{"compound": "adsorbate-free Pd(111)", "system": "surface Pd atom (bonded to 9 Pd, and to 2 C of the adsorbate; 0.3 Å above the adsorbate-free surface's top heavy atom) beside intact adsorbed Ru(EtCp)2, coverage 0.95 per nm²", "method": "PBEsol ΔSCF on r²SCAN+rVV10 geometries", "remark": "its lab check passed, but had no case like this; partly dissociated, with a bond stretched by over 18%", "EB(Pd 3d5/2) (EF = 0, calibrated to one experimental line) [eV]": 335.55, "binding energy offset of the palladium 3d5/2 photoemission peak from the substrate's own peak [eV]": 0.46}